[r2SCAN+rVV10] tetragonal AgGaMg2Te4 [I-42m]: lowest optical vibration at Γ = 38 cm⁻¹, highest vibration at Γ, with the longitudinal shift = 287 cm⁻¹
[r2SCAN+U] Li4CoF7 [F-43m]: lowest optical vibration at Γ = -106 cm⁻¹
[r2SCAN] tetragonal FeO6SbV [P4_2nm]: lowest optical vibration at Γ = 116 cm⁻¹
[r2SCAN+rVV10] hexagonal GaLuO3 [P6_3cm]: lowest optical vibration at Γ = 76 cm⁻¹, highest vibration at Γ, with the longitudinal shift = 726 cm⁻¹
[r2SCAN+rVV10] monoclinic BiO4Te [Cc]: lowest optical vibration at Γ = 57 cm⁻¹, highest vibration at Γ, with the longitudinal shift = 756 cm⁻¹
[r2SCAN+U] orthorhombic B2Ni5O10Zr [Pmc2_1]: lowest optical vibration at Γ = 66 cm⁻¹
[r2SCAN+U] monoclinic O11Sr4V4 [Pm]: lowest optical vibration at Γ = 96 cm⁻¹
[r2SCAN+rVV10] BaAg2SiS4 [I-42m]: lowest optical vibration at Γ = 9 cm⁻¹, highest vibration at Γ, with the longitudinal shift = 542 cm⁻¹, largest principal static permittivity = 10.1
[r2SCAN] monoclinic O7Si2Ti2 [C2/m]: lowest optical vibration at Γ = 145 cm⁻¹
[r2SCAN+U] monoclinic CrCsO8S2 [C2/m]: lowest optical vibration at Γ = 54 cm⁻¹
[r2SCAN+U] monoclinic CoNa4O3 [Cc]: lowest optical vibration at Γ = 56 cm⁻¹
[r2SCAN] tetragonal CuNb2Si2 [P4/mbm]: lowest optical vibration at Γ = -4 cm⁻¹, highest vibration at Γ, without the longitudinal shift = 506 cm⁻¹
[r2SCAN+U] monoclinic H3LiNi2O14P4 [Cc]: lowest optical vibration at Γ = 76 cm⁻¹
[r2SCAN] tetragonal C2NiTh2 [I4/mmm]: lowest optical vibration at Γ = 85 cm⁻¹, highest vibration at Γ, without the longitudinal shift = 588 cm⁻¹
[r2SCAN+U] monoclinic In2O7V2 [C2/m]: lowest optical vibration at Γ = 121 cm⁻¹
[r2SCAN] monoclinic O3Rb [P2_1/c]: lowest optical vibration at Γ = 44 cm⁻¹
[r2SCAN+U] triclinic F5MgMn [P-1]: lowest optical vibration at Γ = 56 cm⁻¹
[r2SCAN+U] γ-CoV2O6 [P-1]: lowest optical vibration at Γ = 103 cm⁻¹
[r2SCAN+rVV10] Mg3CdTe4 [P-43m]: lowest optical vibration at Γ = 44 cm⁻¹, highest vibration at Γ, with the longitudinal shift = 287 cm⁻¹, mean frequency of the polar vibrations = 140 cm⁻¹
[r2SCAN+U] orthorhombic CrO3Y: lowest optical vibration at Γ = 112 cm⁻¹
[r2SCAN] monoclinic Gd2MoO6 [C2/c]: lowest optical vibration at Γ = 74 cm⁻¹
[r2SCAN+rVV10] cubic Ca3CdTe4 [P-43m]: lowest optical vibration at Γ = 35 cm⁻¹, highest vibration at Γ, with the longitudinal shift = 224 cm⁻¹, mean frequency of the polar vibrations = 124 cm⁻¹
[r2SCAN+rVV10] trigonal GeH6Na2O6 [P-3]: lowest optical vibration at Γ = 122 cm⁻¹, highest vibration at Γ, with the longitudinal shift = 3706 cm⁻¹, static permittivity across the layers = 7.51
[r2SCAN] rhombohedral B4Ga3GdO12 [R32]: lowest optical vibration at Γ = 33 cm⁻¹
[r2SCAN+U] tetragonal Ba2CoO7Si2: lowest optical vibration at Γ = 59 cm⁻¹
[r2SCAN+U] Ca2Mn(OH)6 [P21/c]: lowest optical vibration at Γ = 72 cm⁻¹
[r2SCAN+U] triclinic AsBiNiO5 [P-1]: lowest optical vibration at Γ = 66 cm⁻¹
[r2SCAN+rVV10] hexagonal Cs6PbSe4 [P6_3mc]: lowest optical vibration at Γ = 27 cm⁻¹, top vibration frequency = 155 cm⁻¹
[r2SCAN+U] tetragonal F6Mg2Mn [P4_2/mnm]: lowest optical vibration at Γ = 71 cm⁻¹
[r2SCAN+rVV10] tetragonal Na4Se4Sn [P-42_1c]: lowest optical vibration at Γ = 42 cm⁻¹, highest vibration at Γ, with the longitudinal shift = 253 cm⁻¹, polar coupling factor 1/ε∞ − 1/ε0 = 0.1036
[r2SCAN+U] Gd2ZnTiO6 [P21/c]: lowest optical vibration at Γ = 80 cm⁻¹
[optB86b-vdW] W2Si [I4/mcm]: lowest optical vibration at Γ = 109 cm⁻¹, highest vibration at Γ, without the longitudinal shift = 489 cm⁻¹